First-principles data

Within PET-MAD-S 1.6 (machine-learned potential), ordered In₀.₂₅Ga₀.₇₅Sb (11-20) (R3m, No. 160) (4.5 Å film) is found to have a surface energy per unit area of 0.44 J m-2.
GdEuO₂ (11-20) (R3m, No. 160) (7.7 Å film) was studied in MACE-MPA-0 (machine-learned potential), where its surface energy per unit area equals 0.59 J m-2.
CoNiSi₂ (010) (Pmc2₁, No. 26) (5.8 Å film) was studied in GGA-PBE, where its surface energy per unit area equals 2.92 J m-2.
Within GGA-PBEsol, the (010) surface of Tl2BiSbSe4 (C2/m) (10.5 Å film) is found to have a surface energy per unit area of 0.46 J m-2.
half-Heusler LuPtBi (110) (4.7 Å film) was studied in optB88-vdW (remark: doubtful: it includes the strain energy of another functional's geometry), where its surface energy per unit area equals 1.05 J m-2.
CdHgZn₂S₄ (11-20) (P3m1, No. 156) (10.0 Å film) was studied in PET-OMat-S (machine-learned potential), where its surface energy per unit area equals 0.23 J m-2.
Within GGA-PBE, molybdenum (111) (6.3 Å film) (remark: doubtful: it includes the strain energy of another functional's geometry) is found to have a surface energy per unit area of 3.14 J m-2. Experiment gives Mo (Im-3m) a mean surface energy of 1.96 J/m² (solid-vapor, at the melting point).
Within MACE-MPA-0 (machine-learned potential), nickel monoaluminide (10-11) (P6/mmm, No. 191) (7.6 Å film) is found to have a surface energy per unit area of 2.01 J m-2.
Mg₃Au (0001) (P6₃/mmc, No. 194) (4.3 Å film) was studied in r2SCAN+rVV10 (remark: doubtful: it includes the strain energy of another functional's geometry), where its surface energy per unit area equals 1.02 J m-2.
Zn₃SeTe₂ (11-20) (P3m1, No. 156) (8.5 Å film) was studied in PBEsol+D3, where its surface energy per unit area equals 0.49 J m-2.
WPt (110) (P4/mmm, No. 123) (11.6 Å film) was studied in GGA-PBEsol (remark: doubtful: it includes the strain energy of another functional's geometry), where its surface energy per unit area equals 3.04 J m-2.
The (010) surface of orthorhombic PtSi (Pnma) (5.4 Å film) was studied in RPBE (remark: doubtful: it includes the strain energy of another functional's geometry), where its surface energy per unit area equals 1.38 J m-2.
Fe₃Co (100) (Pmma, No. 51) (5.9 Å film) was studied in GGA-PBEsol, where its surface energy per unit area equals 2.81 J m-2.
Within GGA-PBEsol, the (001) surface of HfGeO4 (P2/c) (4.9 Å film) is found to have a surface energy per unit area of 1.20 J m-2.
YNi₂Si₂ (100) (I4/mmm, No. 139) (5.9 Å film) was studied in PET-MAD-S 1.6 (machine-learned potential), where its surface energy per unit area equals 1.91 J m-2.
Within r²SCAN, the (010) surface of WTiO4 (Cmmm) (13.7 Å film) is found to have a surface energy per unit area of 0.95 J m-2.
Ni₂Cu₃ (100) (C2/m, No. 12) (3.6 Å film) was studied in GGA-PBEsol, where its surface energy per unit area equals 2.20 J m-2.
Au₂InGa₂ (0001) (P6₃/mmc, No. 194) (6.6 Å film) was studied in PET-OMAD-S (machine-learned potential), where its surface energy per unit area equals 0.71 J m-2.
Within GGA-PBE, the (010) surface of IrIn2 (Fddd) (10.0 Å film) is found to have a surface energy per unit area of 0.91 J m-2.
The (010) surface of Zr4CN (Cmmm) (7.7 Å film) was studied in optB86b-vdW (remark: doubtful: it includes the strain energy of another functional's geometry), where its surface energy per unit area equals 2.19 J m-2.
Within MACE-MPA-0 (machine-learned potential), CaGa₂As₂ (11-20) (R-3m, No. 166) (4.0 Å film) is found to have a surface energy per unit area of 0.57 J m-2.
Within optB86b-vdW, the (010) surface of Nb2As3P (Cm) (10.0 Å film) (remark: doubtful: it includes the strain energy of another functional's geometry) is found to have a surface energy per unit area of 1.89 J m-2.
hcp aluminum (10-10) (14.8 Å film) was studied in GGA-PBE (remark: doubtful: it includes the strain energy of another functional's geometry), where its surface energy per unit area equals 0.83 J m-2. Experiment gives Al (fcc, Fm-3m) a mean surface energy of 1.169 J/m² (polycrystal, ultrasonic measurement).
Within MACE-MPA-0 (machine-learned potential), WIrO₄ (010) (Cmmm, No. 65) (6.8 Å film) is found to have a surface energy per unit area of 0.79 J m-2.